Relaxed structures from a DFT study of a neutral Ge atom on Ga's site in clean GaAs(001)-β2(2×4)

They can include metastable forms and reference structures, such as a clean host or a free molecule. Learned potentials proposed many of the starting structures, and made any amorphous part.

A slab (As88Ga75GeH24, net moment 1 μB), relaxed in r2SCAN+rVV10 with the first 56 atoms held:
188
Lattice="15.9741 0 0 0 15.9741 0 0 0 27.5" pbc="T T F"
H 0.833 0 6
H 3.16 0 6
H 7.154 0 6
H 8.82 0 6
H 11.147 0 6
H 15.141 0 6
H 3.16 3.994 6
H 4.827 3.994 6
H 7.154 3.994 6
H 11.147 3.994 6
H 12.814 3.994 6
H 15.141 3.994 6
H 0.833 7.987 6
H 3.16 7.987 6
H 7.154 7.987 6
H 8.82 7.987 6
H 11.147 7.987 6
H 15.141 7.987 6
H 3.16 11.981 6
H 4.827 11.981 6
H 7.154 11.981 6
H 11.147 11.981 6
H 12.814 11.981 6
H 15.141 11.981 6
As 1.997 0 6.994
As 5.99 0 6.994
As 9.984 0 6.994
As 13.977 0 6.994
As 1.997 3.994 6.994
As 5.99 3.994 6.994
As 9.984 3.994 6.994
As 13.977 3.994 6.994
As 1.997 7.987 6.994
As 5.99 7.987 6.994
As 9.984 7.987 6.994
As 13.977 7.987 6.994
As 1.997 11.981 6.994
As 5.99 11.981 6.994
As 9.984 11.981 6.994
As 13.977 11.981 6.994
Ga 1.997 1.997 8.406
Ga 5.99 1.997 8.406
Ga 9.984 1.997 8.406
Ga 13.977 1.997 8.406
Ga 1.997 5.99 8.406
Ga 5.99 5.99 8.406
Ga 9.984 5.99 8.406
Ga 13.977 5.99 8.406
Ga 1.997 9.984 8.406
Ga 5.99 9.984 8.406
Ga 9.984 9.984 8.406
Ga 13.977 9.984 8.406
Ga 1.997 13.977 8.406
Ga 5.99 13.977 8.406
Ga 9.984 13.977 8.406
Ga 13.977 13.977 8.406
As 0.02 2.019 9.822
As 4.007 1.954 9.827
As 8.014 2.023 9.829
As 12 1.953 9.824
As 0.02 5.966 9.812
As 4.015 6.033 9.808
As 8.004 5.96 9.807
As 12 6.037 9.811
As 4.007 9.946 9.828
As 12.001 9.942 9.823
As 0.02 10.009 9.823
As 8.014 10.014 9.829
As 8.004 13.946 9.809
As 0.02 13.95 9.813
As 4.016 14.017 9.81
As 11.999 14.021 9.814
Ga 0.1 3.999 11.239
Ga 4.033 4.006 11.181
Ga 8.103 4.006 11.248
Ga 12.039 4.002 11.174
Ga 0.047 7.982 11.224
Ga 8.05 7.973 11.209
Ga 0.099 11.985 11.245
Ga 4.037 11.994 11.191
Ga 12.038 11.986 11.181
Ga 0.05 15.965 11.224
Ga 8.05 15.958 11.216
Ga 4.085 7.975 11.276
Ga 12.098 7.983 11.283
Ga 8.105 11.994 11.255
Ga 4.091 15.959 11.281
Ga 12.092 15.967 11.288
As 2.075 4.025 12.643
As 6.053 3.988 12.58
As 10.09 4.027 12.644
As 14.042 4.014 12.586
As 10.053 7.956 12.646
As 2.075 12.013 12.649
As 6.058 11.983 12.594
As 14.04 11.999 12.593
As 2.058 7.955 12.657
As 6.083 7.987 12.671
As 14.072 7.974 12.707
As 10.09 12.012 12.654
As 2.06 15.937 12.656
As 10.051 15.938 12.654
As 6.086 15.97 12.677
As 14.074 15.953 12.702
Ga 2.099 2.009 13.993
Ga 6.066 2.029 14.038
Ga 10.041 2.009 13.991
Ga 14.057 2.046 14.019
Ga 6.038 5.954 14.019
Ga 2.09 9.998 14.001
Ga 6.05 10.012 14.038
Ga 10.063 9.989 13.997
Ga 14.047 10.036 14.037
Ga 6.072 13.944 14.049
Ga 14.052 5.94 14.095
Ga 1.997 5.971 14.132
Ga 10.148 5.98 14.122
Ga 14.052 13.925 14.103
Ga 2.006 13.958 14.142
Ga 10.129 13.962 14.145
As 0.122 2.044 15.372
As 4.071 2.04 15.436
As 12.02 2.035 15.366
As 8.068 2.061 15.431
As 8.057 5.922 15.43
As 0.115 10.032 15.383
As 4.067 10.04 15.446
As 12.016 10.034 15.398
As 8.066 10.06 15.439
As 4.062 5.929 15.453
As 4.071 13.919 15.46
As 8.068 13.898 15.461
As 0.003 5.954 15.609
As 12.128 5.962 15.607
As 0.006 13.937 15.614
As 12.13 13.945 15.613
Ga 8.087 -0.001 16.734
Ga 4.053 7.987 16.732
Ge 8.095 7.994 16.743
Ga 12.303 0.122 16.828
Ga 15.811 0.12 16.827
Ga 12.257 8.101 16.845
Ga 15.791 8.106 16.835
Ga 4.06 15.972 16.753
Ga 12.217 3.868 16.972
Ga 15.895 3.869 16.983
Ga 4.122 3.978 16.958
Ga 8.025 3.981 16.98
Ga 12.175 11.875 17.024
Ga 15.883 11.855 17.001
Ga 4.13 11.978 16.979
Ga 8.055 11.981 17.037
As 1.97 0.01 18.099
As 10.171 0.031 18.084
As 1.969 8.007 18.093
As 6.084 7.995 18.087
As 10.127 8.075 18.132
As 6.078 15.972 18.077
As 14.058 0.71 18.436
As 2.086 3.976 18.397
As 10.069 3.991 18.4
As 14.03 8.687 18.449
As 2.083 11.964 18.406
As 14.053 3.235 18.495
As 6.073 3.974 18.501
As 14.041 11.214 18.511
As 10.066 11.939 18.457
As 6.079 11.967 18.523
Ga 2.69 6.128 19.418
Ga 9.473 6.138 19.447
Ga 2.675 14.113 19.446
Ga 9.506 14.114 19.416
Ga 2.693 1.85 19.471
Ga 9.463 1.863 19.469
Ga 2.685 9.841 19.483
Ga 6.083 1.768 19.745
Ga 6.132 6.172 19.732
Ga 6.091 14.185 19.734
Ga 6.162 9.779 19.777
Ga 9.898 9.835 19.852
As 4.167 6.713 21.198
As 4.168 9.221 21.228
As 4.137 14.707 21.236
As 8.05 14.707 21.219
As 4.142 1.24 21.26
As 8.023 1.24 21.259
As 8.045 6.71 21.268
As 8.02 9.208 21.309

A slab (As88Ga75GeH24, net moment 1 μB), relaxed in r2SCAN+rVV10 with the first 56 atoms held:
188
Lattice="15.9741 0 0 0 15.9741 0 0 0 27.5" pbc="T T F"
H 0.833 0 6
H 3.16 0 6
H 7.154 0 6
H 8.82 0 6
H 11.147 0 6
H 15.141 0 6
H 3.16 3.994 6
H 4.827 3.994 6
H 7.154 3.994 6
H 11.147 3.994 6
H 12.814 3.994 6
H 15.141 3.994 6
H 0.833 7.987 6
H 3.16 7.987 6
H 7.154 7.987 6
H 8.82 7.987 6
H 11.147 7.987 6
H 15.141 7.987 6
H 3.16 11.981 6
H 4.827 11.981 6
H 7.154 11.981 6
H 11.147 11.981 6
H 12.814 11.981 6
H 15.141 11.981 6
As 1.997 0 6.994
As 5.99 0 6.994
As 9.984 0 6.994
As 13.977 0 6.994
As 1.997 3.994 6.994
As 5.99 3.994 6.994
As 9.984 3.994 6.994
As 13.977 3.994 6.994
As 1.997 7.987 6.994
As 5.99 7.987 6.994
As 9.984 7.987 6.994
As 13.977 7.987 6.994
As 1.997 11.981 6.994
As 5.99 11.981 6.994
As 9.984 11.981 6.994
As 13.977 11.981 6.994
Ga 1.997 1.997 8.406
Ga 5.99 1.997 8.406
Ga 9.984 1.997 8.406
Ga 13.977 1.997 8.406
Ga 1.997 5.99 8.406
Ga 5.99 5.99 8.406
Ga 9.984 5.99 8.406
Ga 13.977 5.99 8.406
Ga 1.997 9.984 8.406
Ga 5.99 9.984 8.406
Ga 9.984 9.984 8.406
Ga 13.977 9.984 8.406
Ga 1.997 13.977 8.406
Ga 5.99 13.977 8.406
Ga 9.984 13.977 8.406
Ga 13.977 13.977 8.406
As 0.02 2.022 9.823
As 4.008 1.958 9.83
As 8.014 2.025 9.831
As 12 1.955 9.825
As 0.02 5.963 9.812
As 4.015 6.03 9.808
As 8.004 5.957 9.808
As 11.999 6.034 9.812
As 4.007 9.943 9.828
As 12.001 9.939 9.822
As 0.02 10.006 9.823
As 8.014 10.01 9.829
As 8.004 13.949 9.807
As 0.02 13.952 9.812
As 4.014 14.021 9.807
As 11.999 14.023 9.812
Ga 0.1 3.999 11.245
Ga 4.038 4.01 11.19
Ga 12.038 4.002 11.181
Ga 0.047 7.977 11.224
Ga 8.051 7.969 11.209
Ga 0.1 11.985 11.239
Ga 4.032 11.997 11.181
Ga 8.103 11.995 11.247
Ga 12.039 11.986 11.174
Ga 0.05 15.968 11.224
Ga 8.05 15.959 11.215
Ga 8.106 4.007 11.256
Ga 4.085 7.971 11.276
Ga 12.098 7.979 11.284
Ga 4.092 15.961 11.281
Ga 12.092 15.969 11.288
As 2.076 4.026 12.648
As 6.058 3.991 12.594
As 14.041 4.013 12.594
As 10.053 7.948 12.647
As 2.074 12.014 12.644
As 6.053 11.986 12.578
As 10.09 12.013 12.643
As 14.042 11.997 12.586
As 10.092 4.027 12.656
As 2.058 7.952 12.657
As 6.083 7.98 12.671
As 14.072 7.963 12.707
As 2.061 15.944 12.655
As 10.052 15.943 12.653
As 6.086 15.971 12.677
As 14.073 15.958 12.703
Ga 2.1 2.012 14.001
Ga 6.073 2.026 14.049
Ga 10.037 2.007 14.006
Ga 14.051 2.046 14.031
Ga 6.05 5.957 14.037
Ga 2.088 9.998 13.994
Ga 6.039 10.016 14.017
Ga 10.052 9.99 13.981
Ga 14.05 10.03 14.022
Ga 6.067 13.941 14.037
Ga 14.046 5.935 14.11
Ga 1.999 5.971 14.139
Ga 10.16 5.981 14.14
Ga 14.057 13.925 14.092
Ga 2.005 13.961 14.132
Ga 10.134 13.961 14.13
As 0.121 2.047 15.376
As 4.074 2.049 15.444
As 12.016 2.036 15.381
As 8.066 2.072 15.445
As 0.113 10.03 15.376
As 4.064 10.04 15.436
As 8.051 10.05 15.414
As 12.013 10.02 15.373
As 8.07 13.91 15.446
As 4.065 5.929 15.462
As 8.07 5.912 15.455
As 4.069 13.928 15.452
As 12.131 5.95 15.635
As 0.004 5.951 15.617
As 0.008 13.942 15.607
As 12.132 13.947 15.6
Ga 8.088 0.005 16.734
Ga 4.054 7.991 16.732
Ge 8.095 7.986 16.742
Ga 4.061 0.004 16.752
Ga 12.306 0.115 16.832
Ga 15.811 0.122 16.827
Ga 12.251 8.114 16.847
Ga 15.794 8.107 16.832
Ga 12.172 3.848 17.026
Ga 15.891 3.865 16.998
Ga 4.134 3.984 16.979
Ga 8.058 3.984 17.036
Ga 12.214 11.861 16.972
Ga 15.891 11.86 16.986
Ga 4.12 11.983 16.958
Ga 8.024 11.983 16.98
As 1.971 0.016 18.098
As 6.079 0.006 18.077
As 10.127 7.929 18.129
As 1.969 7.997 18.093
As 6.085 7.984 18.086
As 10.173 15.97 18.085
As 14.06 0.699 18.441
As 2.087 3.982 18.404
As 14.032 8.697 18.442
As 2.084 11.971 18.397
As 10.066 11.957 18.401
As 14.053 3.224 18.508
As 6.082 3.987 18.524
As 10.068 4.01 18.457
As 14.046 11.224 18.495
As 6.071 11.98 18.501
Ga 9.486 1.857 19.445
Ga 2.707 9.843 19.449
Ga 2.675 14.12 19.442
Ga 9.479 14.108 19.439
Ga 2.694 1.856 19.475
Ga 2.667 6.129 19.453
Ga 9.454 9.834 19.476
Ga 6.132 9.789 19.748
Ga 6.083 14.192 19.728
Ga 6.091 1.775 19.751
Ga 9.922 6.14 19.835
Ga 6.166 6.183 19.761
As 8.042 1.237 21.243
As 4.161 6.724 21.203
As 4.174 9.231 21.222
As 4.134 14.704 21.236
As 8.03 14.705 21.236
As 4.145 1.237 21.259
As 8.027 6.741 21.291
As 8.036 9.239 21.293

A slab (As88Ga75GeH24, net moment 1 μB), relaxed in r2SCAN+rVV10 with the first 56 atoms held:
188
Lattice="15.9741 0 0 0 15.9741 0 0 0 27.5" pbc="T T F"
H 0.833 0 6
H 3.16 0 6
H 7.154 0 6
H 8.82 0 6
H 11.147 0 6
H 15.141 0 6
H 3.16 3.994 6
H 4.827 3.994 6
H 7.154 3.994 6
H 11.147 3.994 6
H 12.814 3.994 6
H 15.141 3.994 6
H 0.833 7.987 6
H 3.16 7.987 6
H 7.154 7.987 6
H 8.82 7.987 6
H 11.147 7.987 6
H 15.141 7.987 6
H 3.16 11.981 6
H 4.827 11.981 6
H 7.154 11.981 6
H 11.147 11.981 6
H 12.814 11.981 6
H 15.141 11.981 6
As 1.997 0 6.994
As 5.99 0 6.994
As 9.984 0 6.994
As 13.977 0 6.994
As 1.997 3.994 6.994
As 5.99 3.994 6.994
As 9.984 3.994 6.994
As 13.977 3.994 6.994
As 1.997 7.987 6.994
As 5.99 7.987 6.994
As 9.984 7.987 6.994
As 13.977 7.987 6.994
As 1.997 11.981 6.994
As 5.99 11.981 6.994
As 9.984 11.981 6.994
As 13.977 11.981 6.994
Ga 1.997 1.997 8.406
Ga 5.99 1.997 8.406
Ga 9.984 1.997 8.406
Ga 13.977 1.997 8.406
Ga 1.997 5.99 8.406
Ga 5.99 5.99 8.406
Ga 9.984 5.99 8.406
Ga 13.977 5.99 8.406
Ga 1.997 9.984 8.406
Ga 5.99 9.984 8.406
Ga 9.984 9.984 8.406
Ga 13.977 9.984 8.406
Ga 1.997 13.977 8.406
Ga 5.99 13.977 8.406
Ga 9.984 13.977 8.406
Ga 13.977 13.977 8.406
As 0.02 2.022 9.824
As 4.008 1.958 9.83
As 8.013 2.025 9.83
As 12.001 1.953 9.823
As 0.02 5.965 9.813
As 4.015 6.033 9.809
As 8.004 5.96 9.809
As 12 6.038 9.811
As 4.007 9.944 9.829
As 12.001 9.942 9.822
As 0.02 10.008 9.824
As 8.013 10.011 9.831
As 8.004 13.944 9.808
As 0.02 13.953 9.814
As 4.013 14.017 9.806
As 12.002 14.018 9.808
Ga 0.101 4 11.244
Ga 4.037 4.01 11.188
Ga 12.04 4.003 11.173
Ga 0.049 7.98 11.225
Ga 8.047 7.971 11.216
Ga 0.099 11.987 11.244
Ga 4.035 11.995 11.186
Ga 12.036 11.987 11.176
Ga 0.051 15.969 11.225
Ga 8.047 15.957 11.212
Ga 8.102 4.008 11.253
Ga 4.09 7.974 11.282
Ga 12.092 7.984 11.284
Ga 8.1 11.993 11.255
Ga 4.086 15.957 11.275
Ga 12.099 15.961 11.277
As 2.077 4.029 12.649
As 6.055 3.995 12.592
As 10.095 4.026 12.644
As 14.04 4.015 12.591
As 2.074 12.016 12.647
As 6.05 11.98 12.589
As 10.092 12.009 12.647
As 14.037 12.001 12.591
As 10.058 15.922 12.636
As 2.059 7.955 12.659
As 6.083 7.984 12.683
As 10.051 7.958 12.651
As 14.07 7.97 12.704
As 2.06 15.947 12.658
As 6.078 15.963 12.672
As 14.072 15.958 12.703
Ga 2.101 2.017 14.004
Ga 6.054 2.021 14.029
Ga 10.056 1.991 13.962
Ga 14.054 2.047 14.026
Ga 6.058 5.953 14.046
Ga 2.095 10.001 13.998
Ga 6.061 10.019 14.045
Ga 10.027 9.997 14.002
Ga 14.046 10.033 14.027
Ga 6.063 13.939 14.042
Ga 14.054 5.941 14.1
Ga 2.006 5.974 14.141
Ga 10.143 5.978 14.128
Ga 14.048 13.929 14.098
Ga 2.003 13.964 14.135
Ga 10.124 13.956 14.136
As 8.078 1.995 15.387
As 12.011 2.028 15.372
As 0.119 2.054 15.379
As 0.114 10.038 15.374
As 4.065 10.035 15.444
As 8.055 10.048 15.446
As 12.006 10.019 15.38
As 4.073 2.055 15.454
As 4.066 5.938 15.472
As 8.077 5.968 15.45
As 4.064 13.93 15.457
As 8.062 13.905 15.458
As 0.005 5.959 15.614
As 12.128 5.966 15.615
As 0.002 13.947 15.608
As 12.122 13.947 15.612
Ga 8.075 15.959 16.746
Ga 4.053 0.006 16.756
Ga 12.296 0.118 16.84
Ga 15.805 0.127 16.828
Ga 4.052 7.995 16.762
Ga 8.074 8.009 16.768
Ga 12.295 8.111 16.85
Ga 15.804 8.116 16.829
Ga 12.21 3.87 16.971
Ga 15.889 3.877 16.997
Ga 4.116 3.995 16.987
Ge 8.009 3.972 16.977
Ga 12.207 11.857 16.984
Ga 15.885 11.865 16.984
Ga 4.116 11.981 16.96
Ga 8.01 11.975 16.973
As 1.962 0.024 18.101
As 6.065 0.018 18.092
As 10.157 0.021 18.102
As 1.959 8.01 18.103
As 6.058 7.987 18.106
As 10.158 8.004 18.114
As 14.052 0.708 18.443
As 2.074 3.991 18.422
As 14.057 8.7 18.448
As 2.071 11.978 18.389
As 10.05 11.971 18.41
As 14.037 3.234 18.501
As 10.084 3.996 18.472
As 14.048 11.226 18.501
As 6.058 11.977 18.509
As 6.023 4.004 18.602
Ga 2.65 14.119 19.442
Ga 9.459 14.121 19.448
Ga 2.675 1.858 19.49
Ga 9.434 1.85 19.491
Ga 2.646 6.149 19.472
Ga 9.438 6.145 19.467
Ga 9.439 9.849 19.485
Ga 2.66 9.86 19.474
Ga 6.057 14.188 19.731
Ga 6.05 1.77 19.789
Ga 6.032 6.229 19.8
Ga 6.048 9.778 19.757
As 4.104 14.686 21.243
As 8.003 14.7 21.248
As 4.104 1.216 21.287
As 7.999 1.232 21.289
As 7.998 6.739 21.278
As 4.07 6.771 21.282
As 7.989 9.246 21.278
As 4.097 9.276 21.276

A slab (As88Ga75GeH24, net moment 1 μB), relaxed in r2SCAN+rVV10 with the first 56 atoms held:
188
Lattice="15.9741 0 0 0 15.9741 0 0 0 27.5" pbc="T T F"
H 0.833 0 6
H 3.16 0 6
H 7.154 0 6
H 8.82 0 6
H 11.147 0 6
H 15.141 0 6
H 3.16 3.994 6
H 4.827 3.994 6
H 7.154 3.994 6
H 11.147 3.994 6
H 12.814 3.994 6
H 15.141 3.994 6
H 0.833 7.987 6
H 3.16 7.987 6
H 7.154 7.987 6
H 8.82 7.987 6
H 11.147 7.987 6
H 15.141 7.987 6
H 3.16 11.981 6
H 4.827 11.981 6
H 7.154 11.981 6
H 11.147 11.981 6
H 12.814 11.981 6
H 15.141 11.981 6
As 1.997 0 6.994
As 5.99 0 6.994
As 9.984 0 6.994
As 13.977 0 6.994
As 1.997 3.994 6.994
As 5.99 3.994 6.994
As 9.984 3.994 6.994
As 13.977 3.994 6.994
As 1.997 7.987 6.994
As 5.99 7.987 6.994
As 9.984 7.987 6.994
As 13.977 7.987 6.994
As 1.997 11.981 6.994
As 5.99 11.981 6.994
As 9.984 11.981 6.994
As 13.977 11.981 6.994
Ga 1.997 1.997 8.406
Ga 5.99 1.997 8.406
Ga 9.984 1.997 8.406
Ga 13.977 1.997 8.406
Ga 1.997 5.99 8.406
Ga 5.99 5.99 8.406
Ga 9.984 5.99 8.406
Ga 13.977 5.99 8.406
Ga 1.997 9.984 8.406
Ga 5.99 9.984 8.406
Ga 9.984 9.984 8.406
Ga 13.977 9.984 8.406
Ga 1.997 13.977 8.406
Ga 5.99 13.977 8.406
Ga 9.984 13.977 8.406
Ga 13.977 13.977 8.406
As 0.019 2.024 9.823
As 4.007 1.957 9.828
As 8.014 2.025 9.829
As 12.001 1.954 9.823
As 0.02 5.967 9.812
As 4.015 6.036 9.807
As 8.004 5.962 9.808
As 11.999 6.039 9.812
As 4.009 9.941 9.831
As 12 9.937 9.825
As 0.02 10.008 9.822
As 8.014 10.008 9.831
As 8.005 13.944 9.807
As 0.02 13.952 9.812
As 4.014 14.015 9.806
As 11.999 14.023 9.812
Ga 0.098 4.003 11.243
Ga 4.029 4.011 11.18
Ga 8.105 4.009 11.249
Ga 12.045 4.003 11.171
Ga 0.048 7.981 11.225
Ga 8.052 7.969 11.221
Ga 0.102 11.986 11.241
Ga 4.038 11.993 11.186
Ga 12.041 11.986 11.174
Ga 0.046 15.969 11.221
Ga 8.048 15.957 11.209
Ga 4.095 7.971 11.288
Ga 12.09 7.979 11.296
Ga 8.104 11.992 11.253
Ga 4.085 15.957 11.274
Ga 12.092 15.969 11.286
As 2.074 4.032 12.645
As 6.05 3.995 12.577
As 10.098 4.031 12.64
As 14.04 4.02 12.593
As 2.077 12.014 12.643
As 6.055 11.974 12.586
As 10.096 12.008 12.641
As 14.043 11.998 12.587
As 10.047 7.949 12.67
As 2.059 7.959 12.657
As 6.092 7.98 12.691
As 14.073 7.97 12.708
As 2.056 15.943 12.652
As 10.047 15.938 12.651
As 6.081 15.96 12.667
As 14.071 15.96 12.703
Ga 2.087 2.014 13.991
Ga 6.032 2.026 14.011
Ga 10.056 2.015 13.98
Ga 14.049 2.051 14.024
Ga 6.05 5.94 14.043
Ga 2.099 10.003 14
Ga 10.037 10.001 14.006
Ga 14.052 10.035 14.031
Ga 6.065 13.934 14.035
Ga 14.048 5.944 14.11
Ga 1.997 5.979 14.136
Ga 10.162 5.961 14.147
Ga 6.073 10.017 14.052
Ga 14.058 13.926 14.092
Ga 2.004 13.962 14.13
Ga 10.134 13.955 14.128
As 4.061 2.046 15.435
As 8.046 2.035 15.396
As 12.014 2.041 15.378
As 0.115 2.053 15.375
As 0.121 10.039 15.377
As 4.072 10.036 15.443
As 8.069 10.021 15.448
As 12.016 10.02 15.379
As 4.066 13.924 15.45
As 8.07 13.906 15.441
As 4.06 5.95 15.459
As 8.071 5.928 15.465
As 0.005 5.963 15.617
As 12.136 5.973 15.639
As 0.009 13.945 15.607
As 12.132 13.945 15.599
Ga 4.054 0 16.743
Ga 8.085 15.962 16.731
Ga 12.308 0.115 16.822
Ga 15.81 0.125 16.824
Ga 4.062 7.998 16.766
Ga 8.118 7.985 16.808
Ga 15.805 8.12 16.837
Ga 4.114 3.994 16.942
Ga 12.262 8.132 16.882
Ga 12.18 3.869 17
Ga 15.886 3.878 16.992
Ge 8.052 3.97 16.969
Ga 12.216 11.86 16.978
Ga 15.897 11.865 16.992
Ga 4.124 11.98 16.963
Ga 8.025 11.967 16.966
As 1.969 0.021 18.097
As 6.076 -0.001 18.063
As 10.171 0.004 18.074
As 1.968 8.006 18.102
As 6.08 8.007 18.089
As 10.166 7.961 18.156
As 14.055 0.704 18.436
As 2.091 3.995 18.4
As 10.038 4.045 18.44
As 2.088 11.973 18.405
As 10.065 11.966 18.397
As 14.041 3.23 18.503
As 6.079 4.008 18.497
As 14.06 8.708 18.452
As 14.054 11.234 18.502
As 6.072 11.976 18.504
Ga 9.47 1.855 19.431
Ga 2.679 14.124 19.442
Ga 9.483 14.11 19.431
Ga 2.699 1.868 19.458
Ga 2.659 6.143 19.466
Ga 2.691 9.845 19.479
Ga 9.455 9.84 19.472
Ga 6.111 1.773 19.722
Ga 6.088 14.187 19.719
Ga 6.146 6.247 19.762
Ga 9.893 6.169 19.833
Ga 6.081 9.779 19.761
As 8.045 1.245 21.239
As 4.163 1.263 21.238
As 4.134 6.717 21.237
As 4.146 14.729 21.226
As 8.035 14.713 21.228
As 8.017 6.769 21.304
As 4.134 9.226 21.266
As 8.011 9.272 21.283

A slab (As88Ga75GeH24, net moment 1 μB), relaxed in r2SCAN+rVV10 with the first 56 atoms held:
188
Lattice="15.9741 0 0 0 15.9741 0 0 0 27.5" pbc="T T F"
H 0.833 0 6
H 3.16 0 6
H 7.154 0 6
H 8.82 0 6
H 11.147 0 6
H 15.141 0 6
H 3.16 3.994 6
H 4.827 3.994 6
H 7.154 3.994 6
H 11.147 3.994 6
H 12.814 3.994 6
H 15.141 3.994 6
H 0.833 7.987 6
H 3.16 7.987 6
H 7.154 7.987 6
H 8.82 7.987 6
H 11.147 7.987 6
H 15.141 7.987 6
H 3.16 11.981 6
H 4.827 11.981 6
H 7.154 11.981 6
H 11.147 11.981 6
H 12.814 11.981 6
H 15.141 11.981 6
As 1.997 0 6.994
As 5.99 0 6.994
As 9.984 0 6.994
As 13.977 0 6.994
As 1.997 3.994 6.994
As 5.99 3.994 6.994
As 9.984 3.994 6.994
As 13.977 3.994 6.994
As 1.997 7.987 6.994
As 5.99 7.987 6.994
As 9.984 7.987 6.994
As 13.977 7.987 6.994
As 1.997 11.981 6.994
As 5.99 11.981 6.994
As 9.984 11.981 6.994
As 13.977 11.981 6.994
Ga 1.997 1.997 8.406
Ga 5.99 1.997 8.406
Ga 9.984 1.997 8.406
Ga 13.977 1.997 8.406
Ga 1.997 5.99 8.406
Ga 5.99 5.99 8.406
Ga 9.984 5.99 8.406
Ga 13.977 5.99 8.406
Ga 1.997 9.984 8.406
Ga 5.99 9.984 8.406
Ga 9.984 9.984 8.406
Ga 13.977 9.984 8.406
Ga 1.997 13.977 8.406
Ga 5.99 13.977 8.406
Ga 9.984 13.977 8.406
Ga 13.977 13.977 8.406
As 0.019 2.02 9.824
As 4.007 1.955 9.827
As 8.014 2.023 9.829
As 12.002 1.951 9.823
As 0.02 5.965 9.812
As 4.015 6.034 9.808
As 8.004 5.96 9.807
As 12 6.036 9.81
As 4.007 9.944 9.828
As 12.001 9.942 9.822
As 0.019 10.009 9.823
As 8.013 10.015 9.829
As 0.019 13.948 9.815
As 8.006 13.945 9.811
As 4.015 14.019 9.808
As 12 14.022 9.813
Ga 0.103 4 11.24
Ga 4.038 4.008 11.181
Ga 12.04 4.001 11.17
Ga 0.057 7.982 11.219
Ga 8.037 7.974 11.209
Ga 0.099 11.982 11.249
Ga 4.037 11.996 11.186
Ga 12.037 11.987 11.177
Ga 0.052 15.964 11.224
Ga 8.05 15.958 11.217
Ga 8.097 4.007 11.25
Ga 4.093 7.975 11.28
Ga 12.089 7.983 11.281
Ga 8.101 11.993 11.26
Ga 4.091 15.96 11.279
Ga 12.092 15.967 11.289
As 2.078 4.023 12.641
As 6.051 3.996 12.585
As 10.096 4.022 12.637
As 14.041 4.015 12.588
As 10.044 7.957 12.641
As 2.076 12.012 12.648
As 6.051 11.982 12.591
As 14.035 11.995 12.6
As 2.061 7.954 12.656
As 6.082 7.988 12.683
As 14.072 7.974 12.696
As 10.098 12.013 12.653
As 2.06 15.936 12.656
As 10.054 15.939 12.656
As 6.084 15.97 12.674
As 14.075 15.953 12.703
Ga 2.104 2.008 13.993
Ga 6.065 2.03 14.032
Ga 10.035 2.011 13.994
Ga 14.064 2.045 14.021
Ga 6.062 5.955 14.041
Ga 2.104 9.997 13.998
Ga 6.06 10.022 14.048
Ga 10 9.989 13.992
Ga 14.063 10.023 14.033
Ga 6.07 13.944 14.044
Ga 2.016 5.968 14.129
Ga 10.087 5.977 14.108
Ga 14.076 5.951 14.085
Ga 14.055 13.925 14.106
Ga 2.01 13.956 14.143
Ga 10.121 13.962 14.145
As 0.126 2.041 15.373
As 4.073 2.042 15.436
As 12.024 2.048 15.362
As 8.063 2.056 15.428
As 0.124 10.029 15.381
As 11.995 10.043 15.38
As 8.054 10.058 15.45
As 4.066 5.939 15.461
As 8.06 5.937 15.459
As 4.066 10.032 15.452
As 4.071 13.917 15.46
As 8.064 13.907 15.46
As 0.015 5.94 15.606
As 12.115 5.947 15.578
As 0.008 13.933 15.616
As 12.13 13.944 15.611
Ga 4.063 -0.002 16.748
Ga 8.08 0.002 16.727
Ga 8.084 8.006 16.742
Ga 12.3 0.13 16.831
Ga 15.816 0.118 16.83
Ga 4.054 7.989 16.766
Ge 12.174 8.094 16.823
Ga 15.828 8.09 16.813
Ga 12.212 3.854 17.008
Ga 15.91 3.859 16.994
Ga 4.129 3.982 16.957
Ga 8.018 3.984 16.956
Ga 15.893 11.849 17.003
Ga 12.136 11.883 17.048
Ga 4.133 11.973 16.979
Ga 8.04 11.978 17.008
As 1.974 0.01 18.098
As 10.167 0.038 18.076
As 1.957 8.006 18.125
As 6.079 7.991 18.084
As 10.129 8.095 18.148
As 6.077 15.971 18.076
As 14.06 0.707 18.438
As 2.093 3.977 18.401
As 10.064 3.976 18.384
As 13.998 8.66 18.388
As 2.084 11.959 18.411
As 14.066 3.232 18.509
As 6.075 3.979 18.499
As 14.029 11.179 18.492
As 10.041 11.946 18.452
As 6.078 11.958 18.522
Ga 9.505 6.126 19.408
Ga 2.673 14.111 19.446
Ga 9.503 14.122 19.402
Ga 2.693 1.849 19.473
Ga 9.461 1.86 19.47
Ga 2.676 6.124 19.451
Ga 2.689 9.844 19.509
Ga 6.079 1.774 19.736
Ga 6.094 6.19 19.722
Ga 6.089 14.176 19.724
Ga 6.147 9.751 19.765
Ga 9.998 9.868 19.922
As 4.145 6.709 21.233
As 8.054 6.692 21.211
As 4.138 14.704 21.232
As 8.049 14.708 21.207
As 4.143 1.238 21.257
As 8.017 1.24 21.254
As 4.163 9.217 21.26
As 8.037 9.192 21.274
